| formula | symmetry | case | method | result | experiment |
|---|---|---|---|---|---|
| tantalum(IV) oxide | I41/amd, tetragonal | - | r2SCAN | root mean square Fermi velocity 7.75 10⁵ m/s; ωp,a 6.30 eV; unscreened plasma frequency along b 6.30 eV; unscreened plasma frequency along c 2.31 eV | - |
| Sn(TeO3)2 | P21/c, monoclinic | - | r²SCAN+rVV10 | magnetization M 0.00 μB/atom | - |
| MgC2 | P42/mnm | (001) surface | r2SCAN | VBM depth below vacuum 6.38 eV | - |
| pyrite-type platinum diphosphide | - | - | r2SCAN | volumetric mass density 9.10 g/cm³; decomposition energy (negative if stable) -352 meV per atom; cohesion energy 4.94 eV/atom | density 9.01 g/cm³ |